Computed values

We ran r2SCAN meta-GGA on Ti3In (Pm-3n) and found that its modulus of elasticity in tension is 141 GPa.